## Na2LiAlF6 [P21/c]
DFT-HSE06 results
calculated Eg: 9.93 eV

## Cs2Zn3SiP4(010) surface [#21]
DFT-r2SCAN results
E_vac − E_VBM: 1.51 eV

## Heusler Ni2MnSb(111) surface
DFT-r2SCAN results
work function Φ: 4.85 eV

## Sr2(CN2)F2 [#164]
the RPA on formation and cohesion (on r²SCAN's orbitals) results
RPA cohesive energy: 5.31 eV atom⁻¹
ΔEf^RPA: -2.29 eV atom⁻¹

## Cu2InGaS4 [#82]
r²SCAN+rVV10 results
bulk elastic modulus: 83 GPa

## orthoferrite SmFeO3 [Pnma]
r²SCAN, by a search for non-collinear orders results
remark: 4f moments left out
M_tot (noncollinear): 0.00 μB per formula unit

## Ba3Sc2O6 [I4/mmm]
diffusion Monte Carlo on cohesion (with LDA's fixed nodes, against r²SCAN) results
diffusion Monte Carlo correction to the cohesive energy: -0.14 eV atom⁻¹

## Zr2Mo2C3 [#12]
DFT-r2SCAN results
bulk elastic modulus: 217 GPa

## wolframite indium niobate
GW (G0W0@r²SCAN) results
calculated Eg: 5.05 eV

## TiV2C2 [#71]
DFT-r2SCAN results
magnetic moment per atom: 0.00 Bohr magnetons per atom

## Mg2Si5N8 [#31]
DFT-HSE06 results
calculated Eg^dir: 4.97 eV

## MnFeGa(013) surface [#62]
DFT-r2SCAN results
specific surface energy: 1.82 J/m^2

## Sr2GdCu3O7 [Pmmm]
r²SCAN+U results
ρ: 6.41 g/cm3
energy relative to competing phases: 34 meV/atom
total DOS at the Fermi energy: 0.18 per eV per atom

## Ca2PH(10-17) surface [#166]
DFT-r2SCAN results
remark: perhaps lowered by a distortion
specific surface energy: 0.45 J/m^2

## Dy3Ir7B2 [R-3m]
DFT-r2SCAN results
remark: 4f moments left out
magnetic moment per atom: 0.00 Bohr magnetons per atom

## CdGaSbS [#160]
r²SCAN+rVV10 results
volume: 26.8 Å^3/atom

## MgCuAs [#216]
the RPA on a second structure type (on r²SCAN's orbitals) results
RPA relative energy of the ZrBeSi-type structure: 38 meV/atom

## Tm2Ni3In5 [#36]
DFT-r2SCAN results
bulk elastic modulus: 94 GPa

## CaMnGe2O6 [#15]
r²SCAN+U results
formation energy per atom: -2.33 eV atom⁻¹

## Er2Fe3Ga [R-3m]
DFT-r2SCAN results
bulk elastic modulus: 94 GPa

## petedunnite (CaZnSi2O6) [#15]
GLLB-SC results
calculated difference between the direct and fundamental band gaps (GLLB-SC): 0.07 eV

## ZrTaN3 [#62]
DFT-r2SCAN results
volume: 10.7 Å^3/atom

## BaInF5 [C2/c]
G0W0 with spin-orbit coupling results
calculated Eg: 8.43 eV

## Ti3C2N [#164]
DFT-r2SCAN results
shear modulus: 212 GPa
E-modulus: 507 GPa

## YMn2Si2 [#139]
DFT-r2SCAN results
formation energy per atom: -0.63 eV atom⁻¹

## gadolinium ditelluride [#129]
DFT-r2SCAN results
volume: 29.8 Å^3/atom

## Na2AuBi2(10-1) surface [#12]
DFT-r2SCAN results
specific surface energy: 0.30 J/m^2

## zinc-blende BeSe [F-43m]
the RPA on a second structure type (on r²SCAN's orbitals) results
relative energy ΔE of the NaCl-type structure (RPA): 607 meV/atom

## CaZnOS [P63mc]
DFT-r2SCAN results
ρ: 3.69 g/cm3
energy relative to competing phases: 5 meV/atom
cohesive energy: 4.43 eV atom⁻¹
experimental value: density = 3.66 g/cm³ (hexagonal, calculated from lattice parameters)

## MgOsO4 [#65]
DFT-r2SCAN results
calculated Eg^dir: 0.45 eV

## YTiSbO6 [#149]
DFT-r2SCAN results
bulk elastic modulus: 162 GPa

## tetragonal spinel cadmium manganite, u: 10.0, double counting: following, bands: pbesol, kelvin: 600
PBEsol+DMFT at 600 K with U = 10 eV results
magnetic-ion character at the poorer band edge in DMFT, set to 0 if gapless or if a wide band determines the gap: 61 %